1. CdBe3Te4 (1 1 0) surface (I-42m): DFT-r2SCAN γ_surf 0.36 J/m^2
2. Ba3Hf2Nb2O12 (Pn-3m): DFT-HSE06 calculated direct band gap 3.99 eV, mass per unit volume 6.98 g/cm^3, formation energy with respect to competing phases 28 meV per atom
3. CsAlTe2 (C2/c): DFT-HSE06 calculated direct band gap 3.08 eV, bandgap calculated with spin–orbit coupling (SOC) 2.76 eV
4. NiCuSn2 (01-12) surface (P-3m1), spin-restricted: DFT-r2SCAN workfunction 4.55 eV